Relaxed structures from a DFT study of Ni on Si's site at the threading edge (a-type) dislocation in SiC (P63mc)

They can include metastable forms and reference structures, such as a clean host or a free molecule. Learned potentials proposed many of the starting structures, and made any amorphous part.

The defect in the dipole's cell (C240NiSi239), relaxed in r2SCAN:
480
Lattice="13.9724 -16.1839 0.0157 16.7774 16.1839 -0.0009 0 0 10.0766" pbc="T T T"
Si 19.743 -5.751 0.013
Si 3.005 -3.273 0.005
Si 8.9 -3.329 0.009
Si 11.85 -3.197 0.009
Si 14.894 -3.146 0.009
Si 18.03 -3.051 0.013
Si 24.561 -3.044 0.016
Si 9.946 -0.522 0.007
Si 12.963 -0.446 0.008
Si 16.024 -0.389 0.013
Si 23.331 -0.284 0.035
Si 4.053 2.108 0.01
Si 7.652 2.098 0.023
Si 10.853 2.242 0.004
Si 9.012 4.913 0.001
Si 16.807 13.044 0
Si 4.804 -0.775 0.076
Si 7.108 -0.801 0.111
Si 19.182 -0.256 0.118
C 5.954 -3.476 1.849
C 23.682 -0.17 1.843
C 22.626 2.517 1.84
C 19.72 2.598 1.828
C 14.851 -13.967 1.898
C 13.502 -11.273 1.896
C 16.63 -11.317 1.907
C 10.443 -11.234 1.886
C 9.001 -8.589 1.881
C 12.042 -8.599 1.891
C 15.116 -8.59 1.9
C 18.227 -8.579 1.907
C 21.331 -8.545 1.91
C 7.482 -6.009 1.875
C 10.501 -5.959 1.887
C 13.527 -5.903 1.896
C 16.61 -5.85 1.902
C 19.731 -5.768 1.914
C 22.894 -5.76 1.908
C 8.902 -3.361 1.885
C 3.018 -3.268 1.887
C 11.847 -3.223 1.897
C 14.877 -3.167 1.901
C 21.303 -3.19 1.861
C 18.002 -3.061 1.909
C 24.594 -3.068 1.91
C 7.287 -0.756 1.938
C 4.673 -0.687 1.926
C 1.837 -0.495 1.874
C 10.028 -0.543 1.887
C 12.967 -0.456 1.893
C 15.976 -0.398 1.897
C 26.562 -0.404 1.898
C 29.6 -0.443 1.896
C 4.113 2.093 1.896
C 7.512 2.058 1.905
C 10.781 2.215 1.895
C 13.884 2.296 1.886
C 28.529 2.257 1.889
C 16.855 2.398 1.866
C 25.535 2.353 1.876
C 5.822 4.812 1.893
C 8.98 4.886 1.902
C 12.105 4.974 1.892
C 15.158 5.036 1.883
C 24.204 5.04 1.873
C 18.151 5.113 1.871
C 21.184 5.14 1.873
C 10.469 7.672 1.893
C 13.561 7.7 1.887
C 16.608 7.719 1.881
C 19.649 7.692 1.876
C 22.724 7.651 1.875
C 21.197 10.214 1.873
C 18.173 10.328 1.882
C 12.05 10.39 1.889
C 15.134 10.377 1.885
C 16.814 13.03 1.887
C 13.757 13.063 1.889
C 19.003 -0.145 1.995
Si 13.22 -14.859 2.525
Si 11.928 -12.155 2.522
Si 15.022 -12.185 2.523
Si 10.506 -9.481 2.522
Si 13.567 -9.492 2.525
Si 16.668 -9.5 2.526
Si 19.787 -9.513 2.526
Si 8.999 -6.856 2.522
Si 5.945 -6.819 2.52
Si 12.028 -6.833 2.525
Si 15.089 -6.787 2.526
Si 18.198 -6.734 2.529
Si 21.317 -6.684 2.53
Si 4.446 -4.253 2.514
Si 7.451 -4.294 2.515
Si 10.417 -4.209 2.523
Si 13.405 -4.118 2.526
Si 16.496 -4.038 2.529
Si 26.124 -4.003 2.534
Si 19.676 -3.898 2.543
Si 22.937 -3.915 2.541
Si 5.972 -1.777 2.511
Si 8.722 -1.615 2.522
Si 3.189 -1.508 2.533
Si 11.566 -1.437 2.523
Si 14.554 -1.376 2.522
Si 17.646 -1.262 2.535
Si 24.927 -1.299 2.541
Si 28.016 -1.345 2.53
Si 5.728 0.965 2.469
Si 9.291 1.181 2.506
Si 2.377 1.253 2.504
Si 12.443 1.319 2.516
Si 15.477 1.385 2.516
Si 26.943 1.368 2.522
Si 18.396 1.547 2.505
Si 23.99 1.516 2.52
Si 4.213 3.91 2.5
Si 7.424 3.894 2.501
Si 10.596 4.019 2.511
Si 13.684 4.087 2.515
Si 25.671 4.101 2.518
Si 16.698 4.157 2.512
Si 22.666 4.243 2.518
Si 19.676 4.296 2.513
Si 8.928 6.722 2.516
Si 12.035 6.777 2.517
Si 15.099 6.809 2.517
Si 18.125 6.843 2.517
Si 24.236 6.771 2.518
Si 21.181 6.851 2.519
Si 19.662 9.414 2.519
Si 10.474 9.495 2.516
Si 13.582 9.486 2.517
Si 16.636 9.471 2.519
Si 15.251 12.147 2.518
Si 18.264 12.077 2.52
Si 17.067 14.804 2.515
Si 21.142 1.8 2.562
Ni 20.647 -0.327 3.437
C 5.954 -1.866 4.328
C 21.135 1.64 4.335
C 13.264 -14.865 4.425
C 11.945 -12.167 4.418
C 15.038 -12.188 4.423
C 10.508 -9.497 4.413
C 13.572 -9.501 4.421
C 16.674 -9.499 4.429
C 19.791 -9.522 4.435
C 8.999 -6.872 4.405
C 5.942 -6.832 4.4
C 12.025 -6.849 4.416
C 15.084 -6.796 4.427
C 18.206 -6.725 4.436
C 21.32 -6.684 4.438
C 4.44 -4.282 4.387
C 7.452 -4.327 4.391
C 10.411 -4.238 4.406
C 13.382 -4.136 4.421
C 16.477 -4.052 4.434
C 26.155 -4.012 4.436
C 22.967 -3.926 4.447
C 19.705 -3.842 4.45
C 8.747 -1.694 4.402
C 3.231 -1.53 4.407
C 11.52 -1.465 4.417
C 14.49 -1.402 4.419
C 28.06 -1.358 4.424
C 17.534 -1.305 4.42
C 24.974 -1.31 4.425
C 5.664 1.05 4.415
C 9.261 1.178 4.423
C 2.412 1.257 4.416
C 12.384 1.307 4.421
C 15.412 1.367 4.418
C 23.996 1.439 4.403
C 26.982 1.351 4.417
C 18.314 1.559 4.402
C 4.216 3.921 4.411
C 7.413 3.868 4.415
C 10.58 4.008 4.416
C 13.662 4.072 4.415
C 16.677 4.147 4.41
C 25.67 4.07 4.412
C 22.666 4.201 4.396
C 19.67 4.262 4.393
C 8.921 6.711 4.419
C 12.029 6.768 4.417
C 15.094 6.799 4.412
C 18.123 6.829 4.401
C 21.178 6.834 4.396
C 24.234 6.756 4.403
C 19.66 9.4 4.397
C 10.478 9.489 4.422
C 13.59 9.477 4.415
C 16.643 9.462 4.406
C 15.279 12.137 4.41
C 18.282 12.066 4.4
C 17.115 14.788 4.411
C 21.858 -1.173 4.498
Si 14.88 -13.972 5.046
Si 10.446 -11.256 5.043
Si 13.513 -11.282 5.043
Si 16.637 -11.318 5.04
Si 8.999 -8.603 5.042
Si 12.041 -8.613 5.043
Si 15.116 -8.597 5.044
Si 18.232 -8.578 5.047
Si 21.33 -8.551 5.048
Si 7.477 -6.03 5.041
Si 10.494 -5.979 5.043
Si 13.515 -5.916 5.045
Si 16.601 -5.857 5.048
Si 19.747 -5.741 5.048
Si 5.95 -3.522 5.046
Si 8.891 -3.418 5.048
Si 3.044 -3.284 5.034
Si 11.817 -3.241 5.044
Si 14.842 -3.178 5.045
Si 21.398 -2.947 5.047
Si 4.787 -0.704 5.001
Si 12.896 -0.472 5.049
Si 15.888 -0.404 5.05
Si 26.604 -0.417 5.046
Si 23.522 -0.311 5.011
Si 18.831 -0.139 4.984
Si 7.502 2.017 5.039
Si 4.111 2.108 5.022
Si 10.752 2.208 5.04
Si 28.557 2.243 5.045
Si 13.842 2.279 5.043
Si 25.536 2.302 5.046
Si 22.609 2.446 5.028
Si 19.72 2.528 5.032
Si 5.82 4.803 5.031
Si 8.97 4.865 5.028
Si 12.092 4.962 5.035
Si 15.145 5.024 5.038
Si 24.201 5.019 5.039
Si 18.149 5.092 5.037
Si 21.179 5.11 5.029
Si 22.718 7.635 5.038
Si 10.467 7.663 5.034
Si 13.562 7.69 5.036
Si 16.611 7.707 5.037
Si 19.648 7.679 5.036
Si 21.194 10.198 5.039
Si 18.184 10.32 5.035
Si 12.064 10.382 5.038
Si 15.149 10.369 5.037
Si 16.848 13.021 5.036
Si 13.797 13.057 5.035
Si 22.898 -5.761 5.051
Si 17.97 -3.063 5.056
Si 24.642 -3.076 5.056
Si 7.261 -1.015 5.096
Si 9.957 -0.561 5.064
Si 1.913 -0.504 5.056
Si 29.658 -0.452 5.053
Si 16.805 2.387 5.055
C 14.869 -13.967 6.94
C 13.506 -11.27 6.933
C 16.629 -11.309 6.936
C 10.443 -11.242 6.928
C 9.005 -8.577 6.921
C 12.04 -8.594 6.93
C 15.116 -8.587 6.937
C 18.233 -8.579 6.945
C 21.332 -8.549 6.947
C 7.483 -5.997 6.915
C 10.493 -5.945 6.925
C 13.519 -5.898 6.935
C 16.61 -5.85 6.945
C 19.745 -5.745 6.948
C 5.951 -3.499 6.907
C 3.037 -3.281 6.904
C 8.867 -3.348 6.914
C 11.812 -3.218 6.927
C 14.856 -3.166 6.936
C 5.129 -0.785 6.875
C 6.769 -0.808 6.889
C 2.035 -0.509 6.938
C 9.804 -0.547 6.942
C 12.869 -0.465 6.935
C 15.909 -0.412 6.936
C 26.604 -0.416 6.934
C 29.68 -0.45 6.94
C 18.946 -0.312 6.861
C 23.555 -0.329 6.907
C 4.11 2.113 6.925
C 7.586 2.09 6.936
C 10.796 2.229 6.935
C 13.877 2.292 6.934
C 25.527 2.31 6.927
C 28.547 2.25 6.933
C 16.866 2.357 6.937
C 22.633 2.544 6.889
C 19.748 2.571 6.896
C 5.831 4.796 6.932
C 8.995 4.901 6.924
C 12.11 4.985 6.927
C 15.165 5.03 6.925
C 18.16 5.114 6.913
C 24.208 5.058 6.915
C 21.183 5.172 6.896
C 10.468 7.684 6.93
C 13.566 7.705 6.927
C 16.613 7.724 6.919
C 19.646 7.708 6.911
C 22.723 7.671 6.913
C 21.194 10.223 6.911
C 18.179 10.337 6.915
C 12.05 10.399 6.932
C 15.143 10.385 6.924
C 16.844 13.033 6.919
C 13.775 13.068 6.925
C 22.877 -5.734 6.951
C 17.996 -3.071 6.953
C 24.593 -3.059 6.953
C 21.303 -2.865 6.96
Si 4.576 -2.493 7.545
Si 22.331 0.848 7.545
Si 20.112 0.882 7.548
Si 21.197 3.478 7.542
Si 16.524 -13.111 7.568
Si 13.361 -13.047 7.566
Si 11.994 -10.365 7.563
Si 15.084 -10.39 7.564
Si 18.229 -10.433 7.567
Si 8.967 -10.311 7.561
Si 7.489 -7.711 7.561
Si 10.522 -7.7 7.563
Si 13.567 -7.688 7.564
Si 16.66 -7.671 7.567
Si 19.774 -7.615 7.568
Si 22.874 -7.588 7.571
Si 5.954 -5.182 7.562
Si 8.961 -5.094 7.567
Si 11.966 -5.002 7.563
Si 15.021 -4.964 7.565
Si 18.129 -4.886 7.569
Si 24.484 -4.861 7.571
Si 21.304 -4.778 7.567
Si 7.339 -2.544 7.569
Si 10.244 -2.328 7.565
Si 13.254 -2.255 7.563
Si 16.325 -2.199 7.568
Si 26.252 -2.188 7.57
Si 19.501 -2.056 7.559
Si 23.066 -2.073 7.573
Si 3.756 0.34 7.566
Si 8.087 0.337 7.586
Si 0.562 0.446 7.559
Si 11.233 0.453 7.57
Si 14.296 0.512 7.57
Si 25.165 0.546 7.561
Si 28.212 0.483 7.569
Si 17.311 0.585 7.569
Si 5.841 2.926 7.569
Si 9.127 3.092 7.558
Si 12.281 3.192 7.561
Si 27.081 3.179 7.563
Si 15.322 3.253 7.567
Si 24.133 3.328 7.552
Si 18.254 3.383 7.554
Si 7.389 5.773 7.554
Si 10.521 5.862 7.555
Si 13.615 5.917 7.557
Si 16.642 5.972 7.557
Si 19.659 5.992 7.555
Si 22.716 5.958 7.557
Si 21.187 8.511 7.557
Si 12.019 8.599 7.556
Si 15.096 8.613 7.556
Si 18.141 8.593 7.555
Si 19.725 11.159 7.555
Si 13.631 11.288 7.555
Si 16.701 11.264 7.555
Si 18.421 13.902 7.555
Si 15.378 13.961 7.554
C 8.958 -10.303 9.443
C 7.492 -7.695 9.441
C 5.959 -5.151 9.434
C 8.978 -5.075 9.449
C 4.519 -2.479 9.428
C 7.396 -2.503 9.435
C 3.566 0.368 9.434
C 8.284 0.376 9.443
C 20.412 0.886 9.441
C 22.041 0.864 9.437
C 27.047 3.194 9.447
C 15.366 3.273 9.448
C 24.106 3.335 9.422
C 18.294 3.392 9.418
C 21.204 3.531 9.407
C 16.655 5.98 9.441
C 19.663 6.012 9.434
C 22.721 5.978 9.434
C 21.193 8.524 9.438
C 15.094 8.622 9.448
C 18.137 8.602 9.443
C 19.711 11.165 9.444
C 16.684 11.274 9.448
C 18.37 13.914 9.446
C 15.329 13.97 9.449
C 14.436 -15.724 9.458
C 16.495 -13.102 9.471
C 13.325 -13.036 9.46
C 11.982 -10.355 9.455
C 15.075 -10.382 9.466
C 18.229 -10.435 9.473
C 10.524 -7.691 9.451
C 13.57 -7.677 9.461
C 16.665 -7.665 9.468
C 19.772 -7.608 9.473
C 22.875 -7.583 9.474
C 11.982 -4.985 9.458
C 15.039 -4.95 9.464
C 18.143 -4.876 9.472
C 24.469 -4.853 9.472
C 21.304 -4.785 9.471
C 10.295 -2.303 9.454
C 13.306 -2.238 9.46
C 16.379 -2.185 9.468
C 26.201 -2.18 9.471
C 19.565 -2.051 9.495
C 23.007 -2.075 9.491
C 11.344 0.476 9.451
C 14.392 0.531 9.458
C 28.13 0.494 9.459
C 17.462 0.598 9.465
C 25.044 0.564 9.453
C 5.846 2.885 9.466
C 9.161 3.109 9.465
C 12.322 3.21 9.458
C 7.39 5.775 9.461
C 10.533 5.873 9.459
C 13.629 5.93 9.452
C 12.017 8.608 9.455
C 13.612 11.297 9.452
Si 19.815 2.572 10.049
Si 14.819 -13.961 10.085
Si 13.488 -11.262 10.083
Si 16.613 -11.305 10.086
Si 10.426 -11.23 10.079
Si 8.999 -8.567 10.079
Si 12.037 -8.585 10.081
Si 15.113 -8.579 10.084
Si 18.231 -8.577 10.085
Si 21.332 -8.543 10.088
Si 7.483 -5.975 10.08
Si 10.502 -5.936 10.082
Si 13.531 -5.884 10.083
Si 16.62 -5.838 10.084
Si 22.877 -5.736 10.087
Si 5.951 -3.435 10.064
Si 21.292 -2.903 10.087
Si 1.905 -0.497 10.068
Si 26.504 -0.399 10.088
Si 29.597 -0.439 10.087
Si 13.937 2.307 10.078
Si 25.477 2.328 10.073
Si 28.498 2.26 10.081
Si 16.935 2.375 10.068
Si 22.579 2.544 10.053
Si 5.831 4.794 10.071
Si 12.132 4.996 10.076
Si 15.186 5.044 10.074
Si 18.182 5.119 10.071
Si 24.193 5.06 10.072
Si 21.188 5.194 10.077
Si 10.475 7.69 10.074
Si 13.569 7.715 10.074
Si 16.617 7.73 10.075
Si 19.65 7.723 10.076
Si 22.728 7.684 10.076
Si 21.199 10.244 10.077
Si 18.169 10.342 10.076
Si 12.041 10.409 10.072
Si 15.131 10.393 10.074
Si 13.74 13.08 10.075

The defect in the dipole's cell (C240NiSi239, net moment 2 μB), relaxed in r2SCAN:
480
Lattice="13.9724 -16.1839 0.0157 16.7774 16.1839 -0.0009 0 0 10.0766" pbc="T T T"
Si 19.754 -5.738 0.013
Si 3.008 -3.269 0.004
Si 8.904 -3.332 0.008
Si 11.854 -3.201 0.007
Si 9.95 -0.524 0.006
Si 16.028 -0.386 0.01
Si 26.49 -0.405 0.013
Si 23.327 -0.288 0.019
Si 4.045 2.111 0.01
Si 7.651 2.099 0.023
Si 9.012 4.914 0.001
Si 4.807 -0.771 0.075
Si 7.114 -0.802 0.111
Si 19.173 -0.246 0.068
C 5.959 -3.472 1.848
C 19.786 2.588 1.807
C 14.834 -13.965 1.9
C 10.415 -11.256 1.89
C 13.488 -11.276 1.898
C 16.625 -11.31 1.908
C 8.992 -8.599 1.882
C 12.034 -8.608 1.892
C 15.115 -8.587 1.901
C 18.234 -8.561 1.907
C 21.334 -8.536 1.91
C 7.484 -6.008 1.874
C 10.503 -5.966 1.886
C 13.531 -5.905 1.895
C 16.621 -5.839 1.9
C 19.761 -5.719 1.914
C 22.894 -5.744 1.908
C 8.91 -3.366 1.883
C 3.022 -3.263 1.886
C 11.855 -3.226 1.895
C 14.89 -3.164 1.897
C 24.605 -3.07 1.907
C 18.027 -3.044 1.904
C 21.368 -2.907 1.904
C 7.301 -0.762 1.935
C 4.678 -0.68 1.925
C 1.833 -0.492 1.875
C 10.039 -0.545 1.886
C 12.981 -0.457 1.891
C 16.004 -0.392 1.897
C 26.513 -0.412 1.902
C 29.581 -0.443 1.898
C 23.397 -0.303 1.907
C 19.035 -0.13 1.91
C 4.101 2.101 1.896
C 7.508 2.06 1.903
C 10.786 2.214 1.894
C 28.491 2.249 1.894
C 13.9 2.297 1.884
C 25.44 2.305 1.887
C 16.891 2.399 1.866
C 22.497 2.501 1.862
C 5.82 4.818 1.894
C 8.981 4.888 1.901
C 12.11 4.974 1.891
C 15.169 5.035 1.881
C 24.175 5.02 1.878
C 18.174 5.099 1.869
C 21.184 5.157 1.867
C 10.471 7.677 1.893
C 13.566 7.699 1.886
C 16.617 7.714 1.879
C 19.651 7.698 1.873
C 22.724 7.653 1.874
C 21.2 10.218 1.872
C 18.176 10.333 1.88
C 12.054 10.391 1.888
C 15.139 10.377 1.884
C 16.815 13.033 1.886
C 13.76 13.064 1.888
Si 13.194 -14.859 2.528
Si 11.908 -12.163 2.526
Si 15.012 -12.183 2.524
Si 10.493 -9.496 2.524
Si 13.562 -9.495 2.526
Si 16.669 -9.491 2.527
Si 19.79 -9.505 2.526
Si 8.998 -6.864 2.522
Si 5.948 -6.818 2.519
Si 12.029 -6.84 2.524
Si 15.095 -6.784 2.525
Si 18.215 -6.707 2.528
Si 21.325 -6.672 2.532
Si 7.456 -4.294 2.514
Si 4.449 -4.249 2.513
Si 10.423 -4.215 2.521
Si 13.414 -4.118 2.523
Si 16.514 -4.027 2.525
Si 26.134 -4.002 2.534
Si 22.959 -3.913 2.544
Si 19.721 -3.837 2.541
Si 5.979 -1.771 2.51
Si 8.732 -1.622 2.52
Si 3.19 -1.502 2.532
Si 11.578 -1.439 2.519
Si 14.575 -1.374 2.514
Si 24.887 -1.293 2.544
Si 27.991 -1.344 2.532
Si 17.706 -1.24 2.508
Si 5.707 0.979 2.471
Si 9.292 1.176 2.505
Si 2.362 1.257 2.505
Si 12.454 1.319 2.512
Ni 21.07 1.306 2.473
Si 15.504 1.39 2.509
Si 26.889 1.359 2.53
Si 18.469 1.54 2.485
Si 23.841 1.461 2.54
Si 4.207 3.917 2.501
Si 7.422 3.897 2.501
Si 10.599 4.019 2.51
Si 13.693 4.089 2.512
Si 25.628 4.07 2.522
Si 16.716 4.158 2.506
Si 22.623 4.209 2.52
Si 19.716 4.269 2.505
Si 8.931 6.726 2.516
Si 12.039 6.779 2.516
Si 15.106 6.809 2.515
Si 18.138 6.836 2.513
Si 24.224 6.755 2.519
Si 21.182 6.856 2.517
Si 19.665 9.418 2.517
Si 10.479 9.501 2.518
Si 13.587 9.486 2.516
Si 16.642 9.47 2.517
Si 15.255 12.149 2.517
Si 18.267 12.081 2.519
Si 17.057 14.807 2.515
Si 21.796 -1.166 2.649
C 5.958 -1.861 4.327
C 13.253 -14.865 4.426
C 11.937 -12.171 4.421
C 15.033 -12.186 4.424
C 10.504 -9.505 4.415
C 13.572 -9.501 4.422
C 16.676 -9.493 4.429
C 19.792 -9.519 4.435
C 9 -6.876 4.405
C 12.028 -6.852 4.416
C 5.944 -6.832 4.399
C 15.091 -6.792 4.425
C 18.217 -6.713 4.435
C 21.327 -6.685 4.439
C 4.443 -4.278 4.386
C 7.456 -4.327 4.39
C 10.418 -4.242 4.404
C 13.392 -4.135 4.418
C 16.494 -4.041 4.43
C 26.159 -4.014 4.435
C 19.73 -3.827 4.447
C 8.757 -1.7 4.401
C 3.234 -1.524 4.407
C 11.531 -1.468 4.414
C 14.51 -1.403 4.412
C 28.055 -1.358 4.425
C 17.605 -1.306 4.4
C 24.969 -1.308 4.427
C 21.934 -1.236 4.426
C 5.653 1.059 4.415
C 9.263 1.176 4.422
C 2.404 1.261 4.416
C 12.391 1.307 4.418
C 26.968 1.345 4.421
C 15.418 1.376 4.411
C 23.98 1.418 4.412
C 18.317 1.561 4.39
C 21.147 1.607 4.362
C 4.212 3.926 4.411
C 7.412 3.87 4.415
C 10.582 4.007 4.415
C 13.667 4.074 4.413
C 25.658 4.057 4.416
C 16.683 4.152 4.404
C 22.659 4.198 4.396
C 19.678 4.252 4.383
C 8.924 6.711 4.419
C 24.231 6.75 4.405
C 12.033 6.767 4.416
C 15.099 6.8 4.409
C 18.129 6.827 4.397
C 21.178 6.834 4.394
C 19.663 9.403 4.395
C 10.484 9.484 4.423
C 13.595 9.476 4.414
C 16.648 9.462 4.404
C 15.282 12.137 4.409
C 18.286 12.069 4.399
C 17.113 14.79 4.411
C 22.972 -3.944 4.454
Si 14.871 -13.971 5.047
Si 10.434 -11.265 5.045
Si 13.505 -11.284 5.044
Si 16.633 -11.314 5.041
Si 8.995 -8.609 5.042
Si 12.037 -8.618 5.044
Si 15.116 -8.595 5.044
Si 18.235 -8.572 5.046
Si 21.333 -8.55 5.049
Si 7.479 -6.031 5.04
Si 10.496 -5.984 5.043
Si 13.519 -5.917 5.043
Si 16.61 -5.852 5.046
Si 19.763 -5.733 5.048
Si 5.954 -3.52 5.044
Si 8.898 -3.423 5.047
Si 3.047 -3.28 5.033
Si 11.824 -3.244 5.042
Si 14.855 -3.18 5.043
Si 4.792 -0.698 5.001
Si 12.901 -0.47 5.046
Si 15.877 -0.381 5.047
Si 26.594 -0.423 5.047
Si 23.497 -0.33 5.035
Si 7.497 2.017 5.038
Si 4.103 2.113 5.022
Si 10.753 2.208 5.038
Si 28.543 2.239 5.047
Si 13.843 2.285 5.04
Si 25.515 2.287 5.048
Si 16.805 2.403 5.047
Si 22.599 2.444 5.027
Si 19.746 2.516 5.019
Si 5.818 4.806 5.031
Si 8.97 4.865 5.028
Si 12.095 4.963 5.034
Si 15.15 5.028 5.035
Si 24.192 5.011 5.04
Si 18.161 5.089 5.03
Si 21.18 5.108 5.025
Si 22.717 7.633 5.037
Si 10.472 7.661 5.034
Si 13.567 7.69 5.035
Si 16.618 7.707 5.034
Si 19.652 7.68 5.033
Si 21.198 10.2 5.037
Si 18.188 10.322 5.034
Si 12.069 10.381 5.037
Si 15.154 10.369 5.035
Si 16.85 13.023 5.035
Si 13.798 13.056 5.035
Si 22.907 -5.766 5.055
Si 18.002 -3.07 5.051
Si 24.644 -3.078 5.053
Si 21.42 -2.924 5.077
Si 7.271 -1.024 5.098
Si 9.963 -0.563 5.063
Si 1.912 -0.502 5.056
Si 29.652 -0.453 5.053
Si 18.687 -0.068 5.109
C 14.86 -13.966 6.942
C 10.434 -11.25 6.931
C 13.499 -11.272 6.935
C 16.625 -11.307 6.937
C 9.003 -8.581 6.922
C 12.037 -8.598 6.931
C 15.115 -8.587 6.937
C 18.234 -8.575 6.945
C 21.334 -8.547 6.948
C 7.485 -5.998 6.915
C 10.495 -5.948 6.924
C 13.522 -5.899 6.933
C 16.615 -5.847 6.943
C 19.754 -5.74 6.948
C 5.954 -3.497 6.905
C 8.872 -3.35 6.913
C 3.04 -3.277 6.903
C 11.817 -3.22 6.926
C 14.863 -3.165 6.933
C 18.006 -3.07 6.946
C 24.599 -3.065 6.95
C 5.133 -0.782 6.874
C 6.773 -0.807 6.888
C 2.034 -0.507 6.938
C 9.808 -0.549 6.94
C 12.872 -0.466 6.932
C 29.676 -0.45 6.941
C 15.911 -0.41 6.928
C 26.598 -0.42 6.938
C 18.938 -0.308 6.897
C 23.555 -0.338 6.916
C 4.104 2.116 6.926
C 7.586 2.091 6.936
C 10.798 2.229 6.934
C 28.535 2.246 6.937
C 13.879 2.294 6.931
C 25.513 2.299 6.935
C 16.866 2.366 6.927
C 22.631 2.544 6.89
C 19.744 2.576 6.884
C 5.83 4.798 6.932
C 8.996 4.901 6.924
C 12.113 4.985 6.926
C 15.168 5.033 6.923
C 18.163 5.117 6.906
C 24.203 5.052 6.918
C 21.181 5.176 6.889
C 10.471 7.683 6.93
C 13.569 7.705 6.926
C 16.617 7.725 6.916
C 19.648 7.712 6.908
C 22.723 7.671 6.912
C 21.197 10.225 6.91
C 18.183 10.339 6.913
C 12.055 10.397 6.931
C 15.147 10.385 6.923
C 16.846 13.034 6.918
C 13.779 13.066 6.924
C 22.881 -5.737 6.955
C 21.312 -2.876 6.971
Si 4.579 -2.491 7.544
Si 22.332 0.847 7.533
Si 20.12 0.899 7.537
Si 18.259 3.389 7.549
Si 21.197 3.481 7.532
Si 16.517 -13.11 7.569
Si 13.349 -13.05 7.568
Si 11.984 -10.371 7.565
Si 15.078 -10.39 7.565
Si 18.226 -10.43 7.567
Si 8.958 -10.316 7.564
Si 7.488 -7.713 7.561
Si 10.519 -7.705 7.563
Si 13.564 -7.691 7.564
Si 16.66 -7.67 7.566
Si 19.777 -7.61 7.568
Si 22.878 -7.588 7.573
Si 5.957 -5.181 7.561
Si 8.962 -5.096 7.566
Si 11.967 -5.006 7.562
Si 15.024 -4.966 7.564
Si 18.135 -4.887 7.566
Si 24.489 -4.864 7.57
Si 21.313 -4.774 7.576
Si 7.343 -2.546 7.568
Si 10.247 -2.331 7.563
Si 13.258 -2.257 7.561
Si 16.332 -2.2 7.563
Si 26.254 -2.192 7.568
Si 19.517 -2.072 7.561
Si 23.076 -2.078 7.572
Si 3.755 0.342 7.566
Si 8.09 0.338 7.585
Si 0.557 0.446 7.56
Si 11.235 0.452 7.568
Si 14.292 0.515 7.568
Si 25.154 0.534 7.57
Si 28.204 0.478 7.571
Si 17.286 0.609 7.582
Si 5.838 2.928 7.569
Si 9.127 3.093 7.558
Si 12.281 3.193 7.56
Si 27.064 3.17 7.569
Si 15.322 3.26 7.565
Si 24.122 3.322 7.562
Si 7.389 5.775 7.554
Si 10.523 5.862 7.555
Si 13.618 5.919 7.556
Si 16.648 5.974 7.554
Si 19.662 5.996 7.552
Si 22.714 5.957 7.556
Si 21.189 8.513 7.556
Si 12.023 8.598 7.555
Si 15.101 8.614 7.554
Si 18.144 8.596 7.553
Si 19.728 11.162 7.554
Si 13.635 11.287 7.554
Si 16.704 11.265 7.554
Si 18.422 13.904 7.554
Si 15.379 13.961 7.553
C 8.945 -10.311 9.446
C 7.491 -7.695 9.44
C 5.962 -5.149 9.433
C 8.98 -5.077 9.448
C 4.523 -2.475 9.427
C 7.401 -2.503 9.434
C 3.565 0.37 9.434
C 8.289 0.377 9.441
C 11.348 0.475 9.45
C 20.408 0.891 9.415
C 22.033 0.857 9.421
C 15.37 3.273 9.446
C 24.081 3.323 9.436
C 18.298 3.393 9.412
C 21.198 3.538 9.388
C 16.66 5.98 9.439
C 19.663 6.017 9.429
C 22.718 5.979 9.431
C 21.194 8.527 9.437
C 15.098 8.621 9.447
C 18.139 8.605 9.44
C 19.714 11.169 9.443
C 16.687 11.276 9.447
C 18.372 13.916 9.445
C 15.33 13.969 9.448
C 14.43 -15.725 9.459
C 16.487 -13.1 9.473
C 13.31 -13.04 9.464
C 11.969 -10.362 9.458
C 15.067 -10.382 9.467
C 18.227 -10.43 9.474
C 10.52 -7.696 9.451
C 13.566 -7.68 9.461
C 16.664 -7.662 9.468
C 19.776 -7.598 9.476
C 22.878 -7.581 9.476
C 11.984 -4.988 9.457
C 15.042 -4.951 9.462
C 18.149 -4.871 9.47
C 24.475 -4.856 9.471
C 21.312 -4.771 9.482
C 10.3 -2.305 9.452
C 13.311 -2.239 9.458
C 16.386 -2.182 9.463
C 26.204 -2.186 9.469
C 19.575 -2.052 9.482
C 23.02 -2.082 9.476
C 14.395 0.53 9.456
C 25.02 0.546 9.466
C 28.118 0.487 9.463
C 17.451 0.608 9.451
C 5.842 2.888 9.467
C 9.161 3.11 9.465
C 12.325 3.209 9.457
C 27.021 3.181 9.456
C 7.391 5.778 9.461
C 10.535 5.874 9.459
C 13.633 5.929 9.45
C 12.021 8.607 9.454
C 13.616 11.295 9.451
Si 19.828 2.573 10.044
Si 14.807 -13.962 10.087
Si 13.476 -11.265 10.085
Si 16.608 -11.302 10.087
Si 10.409 -11.241 10.083
Si 8.993 -8.575 10.081
Si 12.031 -8.592 10.082
Si 15.11 -8.579 10.084
Si 18.233 -8.57 10.085
Si 21.334 -8.539 10.088
Si 7.485 -5.976 10.079
Si 10.502 -5.941 10.081
Si 13.532 -5.887 10.081
Si 16.624 -5.835 10.082
Si 22.883 -5.733 10.086
Si 5.954 -3.433 10.063
Si 14.9 -3.147 10.081
Si 18.041 -3.045 10.081
Si 24.57 -3.049 10.087
Si 21.316 -2.901 10.078
Si 1.901 -0.495 10.068
Si 12.966 -0.447 10.082
Si 29.589 -0.44 10.088
Si 10.856 2.242 10.079
Si 13.942 2.308 10.076
Si 25.442 2.312 10.085
Si 28.477 2.254 10.086
Si 16.945 2.382 10.067
Si 22.539 2.536 10.074
Si 5.829 4.797 10.071
Si 12.135 4.997 10.075
Si 15.192 5.045 10.072
Si 18.191 5.118 10.069
Si 24.178 5.05 10.08
Si 21.186 5.195 10.074
Si 10.478 7.691 10.073
Si 13.574 7.714 10.073
Si 16.622 7.729 10.073
Si 19.652 7.726 10.074
Si 22.727 7.683 10.076
Si 21.201 10.246 10.076
Si 18.172 10.345 10.075
Si 12.046 10.408 10.072
Si 15.136 10.393 10.073
Si 16.809 13.046 10.076
Si 13.744 13.079 10.073
